1. GdGa₁₅As₁₆ [I4̄3m]: DFT (r2SCAN) bulk modulus 69 GPa